Computed values

C [Fd$\bar{3}$m, #227], hafnium on a lattice site ($\mathrm{Hf_{C}}$), charge -1, spin 1/2, about D2d symmetry, nucleus: C with 3 C at 1.49 Å and 1 Hf at 1.92 Å, 1.92 Å from the atom with the most spin, mean of 4 alike
functional: DD-PBE0 on HSE06 geometries
carbon-13 contact hyperfine coupling: -8.90 MHz
b(¹³C) (where A∥ = a + 2b): -0.45 MHz
Voronoi spin population of the atom: 0.026 electrons

4H-SiC, boron atom occupying a silicon lattice site neighboring a magnesium atom occupying a silicon lattice site ($\mathrm{B_{Si}}$–$\mathrm{Mg_{Si}}$), 4H polytype, charge -2, spin 1/2, on the quasi-cubic site of Si and the quasi-cubic site of Si, about C1 symmetry, nucleus: C with 4 Si at 1.87 to 1.90 Å, 2.88 Å from the atom with the most spin
functional: PBEsol on HSE06 geometries
carbon-13 contact hyperfine coupling: 9.49 MHz
b(¹³C) (where A∥ = a + 2b): 6.79 MHz
Voronoi spin population of the atom: 0.060 electrons